Computed values

Formula	System	Method	Remark	Result
elementary step SiH₃Cl* → SiH₂Cl* + H* on NbSi₂(101̄2) (Si termination) with CH₃O pre-adsorbed at 7.8 per nm²	in-plane cell area 1.53 nm²	optB88-vdW//rev-vdW-DF2	the same calculation in rev-vdW-DF2 missed its lab check on clean surfaces' barriers; the surface itself rearranges; an adsorbed state may be short-lived; it may split as it lands; the layer rearranges into a higher form than its reference, and a lower one may exist; the barrier may be far too high, as the top wasn't joined to the reactant; no saddle, as the path falls straight to the products	proposed-path barrier height above the adsorbed initial state 0.96 eV
dissociation of adsorbed N₂O into adsorbed N₂ and O on Rh(111) at an EtCp precoverage of 1.9 nm⁻²	in-plane cell area 1.57 nm²	r2SCAN+rVV10//rev-vdW-DF2	the same calculation in rev-vdW-DF2 missed its lab check on clean surfaces' barriers; no saddle was found on the path; the slab's lower magnetic state isn't used	proposed-path barrier height above the adsorbed initial state 0.00 eV; energy of the highest point on the proposed reaction path with respect to the isolated adsorbed products 2.34 eV; highest energy on the proposed pathway, relative to the vapour-phase reactant -1.06 eV
the reaction TaI5* → TaI4* + I* on Al-terminated Al3Ta(110) precovered with 5.7 I per nm²	1.4 nm² cell	rev-vdW-DF2	this method missed its lab check on clean surfaces' barriers; the layer rearranges into a higher form than its reference, and a lower one may exist; no saddle was found on the path	proposed-path barrier height above the adsorbed initial state 0.57 eV
Zn(C₂H₅)₂(a) → Zn(C₂H₅)(a) + C₂H₅(a) on the nickel (111) surface	-	rev-vdW-DF2	this method missed its lab check; it probably has a faster way to split; no saddle, as the path falls straight to the products	proposed-path barrier height above the adsorbed initial state 0.04 eV; highest energy on the proposed pathway, relative to the vapour-phase reactant -1.11 eV